Calculated properties

Compound & Space group & System & Method & Remark & Result \\
\hline
GaSbO$_{4}$ & P2/c, no. 13 & - & LAK & - & calculated E$_{g}$^dir 2.343 eV \\
ordered CeSeBr$_{0.5}$Cl$_{0.5}$ & P$\bar{4}$m2, no. 115 & -2% [001] uniaxial strain & PBEsol+SOC & - & calculated bandgap energy 0.0 eV \\
La2AuHgSi2 & P-6m2 & - & rSCAN & - & DOS within ~0.2 eV of E$_{F}$ 0.641 states/eV per atom \\
TaIr & Cmcm & - & r2SCAN & - & density 18.89 g/cm³; average nearest-neighbor distance 2.617 Å; a 2.960 Å; unit-cell edge length b 10.09 Å; unit-cell parameter c 4.393 Å; mean bond length between the Ir site and its 11 nearest neighbours 2.802 Å \\
C$_{14}$H$_{18}$Br$_{2}$N$_{2}$Pd & P$\bar{1}$, no. 2 & pressure: 2 GPa & rVV10 & - & calculated E$_{g}$^dir 2.146 eV \\
Ga2Al4N3As3 & P3m1 & - & HSE06 & doubtful: it includes the strain energy of another functional's geometry & enthalpy of formation -0.4 eV atom⁻¹ \\
W-Ru-Al compound WRu$_{4}$Al$_{3}$ & Cmmm, no. 65 & - & r2SCAN & - & atomic volume 14 Å3/atom \\
ScSiSe$_{3}$ & P$\bar{3}$1m, no. 162 & keeping the ScSiTe$_{3}$ lattice & rVV10 & - & elastic constant C$_{11}$ 55.39 GPa; elastic constant C$_{12}$ 7.30 GPa; elastic constant C$_{13}$ -4.08 GPa; elastic constant C$_{33}$ -0.84 GPa; elastic constant C$_{44}$ 3.32 GPa \\
L21 VCo$_{2}$Sn & - & - & PBEsol & - & bulk elastic modulus 198 GPa \\
ordered K$_{2}$LiAl$_{0.5}$Ga$_{0.5}$P$_{2}$ & I222, no. 23 & (001)-plane biaxial strain: +1.5%, cell clamped out of plane & PBEsol & - & electron band mass 0.65 m0 \\
Mg$_{4}$Zn$_{2}$S$_{3}$Te$_{3}$ & P3m1, no. 156 & - & r2SCANh & - & atomic volume 26 Å3/atom \\
HfTeHI & R3m & +2.25% shear strain between [1-100] and [0001] & DD-PBE0 & - & calculated bandgap energy 2.0 eV \\
ordered Rb$_{2}$Zn$_{0.5}$Cd$_{0.5}$Ge$_{0.5}$Sn$_{0.5}$ & Cm, no. 8 & keeping the Rb$_{4}$ZnCdPbSn lattice & HSE06 & - & calculated E$_{g}$^dir 0.676 eV \\
Mn-Co-Fe compound MnCoFe$_{2}$ & P4/mmm, no. 123 & +1.5% [001] uniaxial strain & rSCAN & - & DOS within ~0.2 eV of E$_{F}$ 0.498 states/eV per atom; average Fermi velocity 2.677 10⁵ m/s; spin polarisation of the electronic states near the Fermi level 59.58 %; largest local spin magnetic moment μ$_{spin}$ 2.762 Bohr magnetons \\
Ti-V-Co compound TiV$_{2}$Co & Immm, no. 71 & - & r2SCAN & - & DOS within ~0.2 eV of E$_{F}$ 0.811 states/eV per atom; average Fermi velocity 3.013 10⁵ m/s; Voigt–Reuss–Hill shear modulus 75.94 GPa; polycrystalline Young's modulus (Hill) 201.4 GPa; Poisson's ratio (Hill) 0.326; longitudinal wave velocity of the polycrystalline aggregate 6.664 km s⁻¹ \\
Hf-Mn-Rh-Ru compound HfMnRhRu & P$\bar{4}$2m, no. 111 & - & PET-OMat-S (machine-learned potential) & - & min. optical phonon freq. at Γ (imag. as negative) 81.33 cm^-1 \\